dimer-reconstructed (100) face of Si0.5Ge0.5 with OH bound to each dimer's silicon atom and H to its germanium partner, alternating sides along the row, etch step (*Ge)2(*GeH)Si(OH) + HF(g) + HF(g) → (*Ge)2(*GeH)SiF + HF(g) + H2O(g) (HF replacing OH, with a second HF as the proton's relay), at the Si that starts bonded to O at 1.66, Ge at 2.39, Ge at 2.39 and Ge at 2.46 Å, whose 1.66 Å bond breaks, 1.22 nm² cell
functional: transition-state theory on rev-vdW-DF2//r²SCAN+rVV10
remark: r2SCAN+rVV10 missed its lab check on barriers; one random arrangement of the alloy
log10 of the forward rate constant (s⁻¹) at 25 °C, starting from the adsorbed reactant: 0.1
log10 of the forward rate constant (s⁻¹) at 250 °C, starting from the adsorbed reactant: 5.0
log10 of the forward rate constant (s⁻¹) at 600 °C, starting from the adsorbed reactant: 7.6

dimerized silicon (100)-(2×1) whose dimers each carry one hydrogen atom and one OH group, the latter always on the same side of the row, reaction O-H* + SiH2Cl2 → O-SiH2Cl* + HCl (first ligand exchange), 1.18 nm² cell
functional: transition-state theory on r²SCAN+rVV10
remark: this method missed its lab check on barriers
log_10 k(300 °C) for barrier crossing by the adsorbed reactant (k in s⁻¹): 7.8
log_10 k(400 °C) for barrier crossing by the adsorbed reactant (k in s⁻¹): 8.4

GaN(0001) surface with spectator H adatoms away from the reaction site, reaction AlCH3(g) + NH2* → NH(AlH(CH3))* (insertion in a surface bond) at a surface Ga atom, H on three top atoms in four, a neighbouring Ga bears H, 1.05 nm² cell
functional: transition-state theory on ωB97M-V//r²SCAN+rVV10
remark: not checked against measurements; a higher saddle may lie on the way; the surface rearranged as it relaxed
base-10 logarithm of the rate constant (s⁻¹) at 700 °C, with the adsorbed state as the initial state: 1.5
base-10 logarithm of the rate constant (s⁻¹) at 900 °C, with the adsorbed state as the initial state: 3.5
base-10 logarithm of the rate constant (s⁻¹) at 1100 °C, with the adsorbed state as the initial state: 4.9

AlF3/α-AlF3(01-12) with one AlF3 unit added, ligand transfer F* + AlCl(CH3)2 → Cl* + AlF(CH3)2, which hands Cl to the added Al atom (originally bonded to 5 F), 1.92 nm² cell
functional: transition-state theory on r²SCAN+rVV10
remark: this method missed its lab check on barriers; a higher saddle may lie on the way; a more strongly bound state lies off this path; the barrier may be largely the molecule's release from another site; the products lie above the transition state
base-10 logarithm of the forward rate constant in s⁻¹ at 150 °C, with the adsorbed state as the initial state: -8.1
base-10 logarithm of the forward rate constant in s⁻¹ at 250 °C, with the adsorbed state as the initial state: -3.9
base-10 logarithm of the forward rate constant in s⁻¹ at 350 °C, with the adsorbed state as the initial state: -1.0

α-cristobalite SiO2(101) with 4.9 single silanols per nm², reaction O-Mo(NtBu)2(NMe2)* → O-Mo(NtBu)(NMe2)(NH)* + Me2C=CH2 (alkene elimination; following O-H* + Mo(NtBu)2(NMe2)2 → O-Mo(NtBu)2(NMe2)* + HNMe2; the grafted Mo is bonded to one O of the surface), 1.63 nm² cell
functional: transition-state theory on HSE06-D3(BJ)//r²SCAN+rVV10
remark: not checked against measurements; a lower path may exist
decadic logarithm of the kinetic constant in 1/s for an intermediate crossing the barrier at 100 °C: -15.5
decadic logarithm of the kinetic constant in 1/s for an intermediate crossing the barrier at 200 °C: -9.3
decadic logarithm of the kinetic constant in 1/s for an intermediate crossing the barrier at 300 °C: -5.3
decadic logarithm of the kinetic constant in 1/s for an intermediate crossing the barrier at 400 °C: -2.4

otherwise H-covered Si(001)-2×1, reaction Cl* + H* → HCl(g) (recombinative desorption) at the two atoms of one dimer (Si-Cl and C-H), 2.36 nm² cell
functional: transition-state theory on HSE06-D3(BJ)//r²SCAN+rVV10
remark: r2SCAN+rVV10 missed its lab check on barriers; a lower path may exist; the products lie above the transition state
lg(k/s⁻¹) at 400 °C: -7.2
lg(k/s⁻¹) at 600 °C: -2.3
lg(k/s⁻¹) at 800 °C: 0.8
lg(k/s⁻¹) at 1000 °C: 3.0

Ru(0001) with 8.9 O per nm² on its terrace, etch step *RuO3 + *O → RuO4(g) (the Ru is an adatom, and takes O from the terrace), 1.01 nm² cell
functional: transition-state theory on r²SCAN+rVV10
remark: not checked against measurements; a higher saddle may lie on the way; a lower path may exist; the products lie above the transition state
log10[k(25 °C)/s⁻¹] for crossing the barrier: -6.1
log10[k(250 °C)/s⁻¹] for crossing the barrier: 2.0
log10[k(600 °C)/s⁻¹] for crossing the barrier: 6.3

hydroxylated MgO(111) with 13.1 bridging OH groups nm⁻², reaction OH* + aniline → NHPh* + H2O (surface group's replacement), 0.91 nm² cell
functional: transition-state theory on r²SCAN+rVV10
remark: not checked against measurements; a lower path may exist; the product isn't quite the equation's
base-10 logarithm of the rate constant (s⁻¹) at 100 °C, with the adsorbed state as the initial state: -22.0
base-10 logarithm of the rate constant (s⁻¹) at 200 °C, with the adsorbed state as the initial state: -14.7
base-10 logarithm of the rate constant (s⁻¹) at 300 °C, with the adsorbed state as the initial state: -10.0
base-10 logarithm of the rate constant (s⁻¹) at 400 °C, with the adsorbed state as the initial state: -6.7

hydroxylated monoclinic HfO2(-111), with 2.3 terminal OH and 2.3 bridging OH per nm², reaction O-H* + (O)2Hf(C5H5)(NMe2)* → (O)3Hf(C5H5)* + HNMe2 (later ligand exchange; following O-H* + HfCp(NMe2)3 → O-Hf(C5H5)(NMe2)2* + HNMe2 and then O-H* + O-Hf(C5H5)(NMe2)2* → (O)2Hf(C5H5)(NMe2)* + HNMe2; the grafted Hf is bonded to three O of the surface), 1.31 nm² cell
functional: transition-state theory on ωB97M-V//r²SCAN+rVV10
remark: r2SCAN+rVV10 missed its lab check on barriers; the products lie above the transition state
lg(k/s⁻¹) at 100 °C: -5.9
lg(k/s⁻¹) at 200 °C: -1.9
lg(k/s⁻¹) at 300 °C: 0.7
lg(k/s⁻¹) at 400 °C: 2.6

AlN(10-10) with NH2 on every surface Al and H on every surface N, one per atom, reaction N-H* + N-AlCl2* → (N)2AlCl* + HCl (later ligand exchange; following N-H* + AlCl3 → N-AlCl2* + HCl; the grafted Al is bonded to one N and two NH2 of the surface), 0.93 nm² cell
functional: transition-state theory on ωB97M-V//r²SCAN+rVV10
remark: r2SCAN+rVV10 missed its lab check on barriers; may be largely strain; other bonds change too; the products lie above the transition state; the saddle may be that of another motion
lg(k/s⁻¹) at 100 °C: -13.0
lg(k/s⁻¹) at 200 °C: -7.4
lg(k/s⁻¹) at 300 °C: -3.8
lg(k/s⁻¹) at 400 °C: -1.2

Ir(111) with its terrace covered by 1.0 F per nm², etch step *IrF2 + *F → IrF3(g) (the Ir is an adatom, and takes F from the terrace), 1.02 nm² cell
functional: transition-state theory on r²SCAN+rVV10
remark: not checked against measurements; a higher saddle may lie on the way; the products lie above the transition state; the saddle may be that of another motion
log10[k(25 °C)/s⁻¹] for crossing the barrier: 10.3
log10[k(250 °C)/s⁻¹] for crossing the barrier: 11.2
log10[k(600 °C)/s⁻¹] for crossing the barrier: 11.7

otherwise clean pseudomorphic Si0.25Ge0.75(001)-2×1 on Si (−3.0% in-plane strain), reaction H* + H* → H2(g) (recombinative desorption) at the two atoms of one dimer (Si-H and Si-H), 2.36 nm² cell
functional: transition-state theory on r²SCAN+rVV10
remark: this method missed its lab check on barriers; one random arrangement of the alloy
lg(k/s⁻¹) at 300 °C: -7.5
lg(k/s⁻¹) at 400 °C: -4.4
lg(k/s⁻¹) at 500 °C: -2.1

NH2/NH-terminated β-Si3N4(0001) (6.0 NH2 nm⁻², 6.0 NH nm⁻²), reaction N-H* + N-Hf(NEtMe)3* → (N)2Hf(NEtMe)2* + HNEtMe (later ligand exchange; following N-H* + Hf(NEtMe)4 → N-Hf(NEtMe)3* + HNEtMe; the grafted Hf is bonded to one NH and one NH2 of the surface), 1.50 nm² cell
functional: transition-state theory on r²SCAN+rVV10
remark: this method missed its lab check on barriers
lg(k/s⁻¹) at 100 °C: 5.8
lg(k/s⁻¹) at 200 °C: 7.3
lg(k/s⁻¹) at 300 °C: 8.3
lg(k/s⁻¹) at 400 °C: 9.0

clean Si(001)-2×1, with its top layer of Ge, reaction C (second layer) + Ge (top layer) → C (top layer) + Ge (second layer) (direct exchange between the top two layers; the two bonded atoms swap places directly, with no adatom or vacancy to help), 2.36 nm² cell
functional: transition-state theory on RPBE//r²SCAN+rVV10
remark: not checked against measurements
lg(k/s⁻¹) at 400 °C: -2.8
lg(k/s⁻¹) at 600 °C: 1.0
lg(k/s⁻¹) at 800 °C: 3.4
lg(k/s⁻¹) at 1000 °C: 5.0

Si(001)-(2×1)-H surface in which the nearest equivalent top-layer site not bonded to the reaction site holds one P atom, reaction H* + H* → H2(g) (recombinative desorption) at neighbouring atoms of two dimers in one row (Si-H and Si-H), no H on P, 2.36 nm² cell
functional: transition-state theory on ωB97M-V//r²SCAN+rVV10
remark: r2SCAN+rVV10 missed its lab check on barriers
lg(k/s⁻¹) at 400 °C: -7.0
lg(k/s⁻¹) at 600 °C: -2.2
lg(k/s⁻¹) at 800 °C: 0.9
lg(k/s⁻¹) at 1000 °C: 3.0

hydroxylated monoclinic ZrO2(-111) with 4.5 bridging OH/nm², reaction O-H* + Zr(NMe2)4 → O-Zr(NMe2)3* + HNMe2 (first ligand exchange), 1.33 nm² cell
functional: transition-state theory on r²SCAN+rVV10
remark: this method missed its lab check on barriers; a higher saddle may lie on the way; a lower path may exist
base-10 logarithm of the rate constant (s⁻¹) at 100 °C, with the adsorbed state as the initial state: 8.3
base-10 logarithm of the rate constant (s⁻¹) at 200 °C, with the adsorbed state as the initial state: 9.3
base-10 logarithm of the rate constant (s⁻¹) at 300 °C, with the adsorbed state as the initial state: 10.0
base-10 logarithm of the rate constant (s⁻¹) at 400 °C, with the adsorbed state as the initial state: 10.4

fluorinated α-Al2O3(0001), with 15.3 F per nm², ligand transfer F* + SiHCl(CH3)2 → Cl* + SiHF(CH3)2, which hands Cl to a top Al atom (originally bonded to 3 O and 3 F), 1.37 nm² cell
functional: transition-state theory on r²SCAN+rVV10
remark: this method missed its lab check on barriers; a surface atom is also pulled from its site
base-10 logarithm of the forward rate constant in s⁻¹ at 150 °C, with the adsorbed state as the initial state: -20.8
base-10 logarithm of the forward rate constant in s⁻¹ at 250 °C, with the adsorbed state as the initial state: -14.4
base-10 logarithm of the forward rate constant in s⁻¹ at 350 °C, with the adsorbed state as the initial state: -10.0

HfF4(100) surface, ligand transfer F* + Ga(NMe2)3 → NMe2* + GaF(NMe2)2, which hands NMe2 to a top Hf atom (originally bonded to 6 F), 1.52 nm² cell
functional: transition-state theory on rev-vdW-DF2//r²SCAN+rVV10
remark: r2SCAN+rVV10 missed its lab check on barriers; a higher saddle may lie on the way; a lower path may exist; the products lie above the transition state
base-10 logarithm of the forward rate constant in s⁻¹ at 150 °C, with the adsorbed state as the initial state: 3.0
base-10 logarithm of the forward rate constant in s⁻¹ at 250 °C, with the adsorbed state as the initial state: 4.7
base-10 logarithm of the forward rate constant in s⁻¹ at 350 °C, with the adsorbed state as the initial state: 5.9

fully strained Ge0.875Sn0.125(001)-(2×1) on the Ge lattice, H-covered, in-plane strain −1.9%, reaction H* + H* → H2(g) (recombinative desorption) at neighbouring atoms of two dimers in one row (Ge-H and Ge-H), 2.56 nm² cell
functional: transition-state theory on RPBE//r²SCAN+rVV10
remark: r2SCAN+rVV10 missed its lab check on barriers; one random arrangement of the alloy
lg(k/s⁻¹) at 300 °C: 3.6
lg(k/s⁻¹) at 400 °C: 5.0
lg(k/s⁻¹) at 500 °C: 6.1

Nb(110) with its terrace covered by 7.3 F per nm², etch step *NbF3 + *F → NbF4(g) (the Nb is an adatom, and takes F from the terrace), 1.23 nm² cell
functional: transition-state theory on r²SCAN+rVV10
remark: not checked against measurements; the products lie above the transition state; the saddle may be that of another motion
log10[k(25 °C)/s⁻¹] for crossing the barrier: 6.8
log10[k(250 °C)/s⁻¹] for crossing the barrier: 9.6
log10[k(600 °C)/s⁻¹] for crossing the barrier: 11.1

clean InAs(110), reaction Bi (adatom) + As (top layer) → Bi (top layer) + As (adatom) (an adatom's exchange into the top layer), 1.57 nm² cell
functional: transition-state theory on RPBE//r²SCAN+rVV10
remark: not checked against measurements; a lower path may exist
lg(k/s⁻¹) at 400 °C: 4.6
lg(k/s⁻¹) at 550 °C: 6.0
lg(k/s⁻¹) at 700 °C: 7.0

otherwise clean Si(001)-2×1 with one As atom replacing the atom at the nearest equivalent top site not bonded to the site, reaction H* + H* → H2(g) (recombinative desorption) at neighbouring atoms of two dimers in one row (Si-H and Si-H), 2.36 nm² cell
functional: transition-state theory on HSE06-D3(BJ)//r²SCAN+rVV10
remark: r2SCAN+rVV10 missed its lab check on barriers; a bare dimer is flat rather than buckled in some state
lg(k/s⁻¹) at 400 °C: -2.5
lg(k/s⁻¹) at 600 °C: 1.3
lg(k/s⁻¹) at 800 °C: 3.7
lg(k/s⁻¹) at 1000 °C: 5.3

uncovered Rh(111) surface, reaction NMe2* → MeN=CH2* + H* (ligand's decomposition on a metal; following HNMe2 → NMe2* + H), 0.99 nm² cell
functional: transition-state theory on rev-vdW-DF2//r²SCAN+rVV10
remark: its electronic state is in doubt; r2SCAN+rVV10's magnetism here may be an artefact
lg(k/s⁻¹) at 100 °C: 8.1
lg(k/s⁻¹) at 200 °C: 9.1
lg(k/s⁻¹) at 300 °C: 9.8
lg(k/s⁻¹) at 400 °C: 10.3

H/Ge(110) surface, H-covered everywhere but the reaction site, reaction BH3(g) → BH2* + H* (dissociative adsorption) at two bonded surface atoms (bare Ge and bare Ge), 1.36 nm² cell
functional: transition-state theory on r²SCAN+rVV10
remark: this method missed its lab check on barriers
log10 of the rate constant in s⁻¹ from the start of the path at 300 °C: 10.0
log10 of the rate constant in s⁻¹ from the start of the path at 400 °C: 10.3
log10 of the rate constant in s⁻¹ from the start of the path at 500 °C: 10.5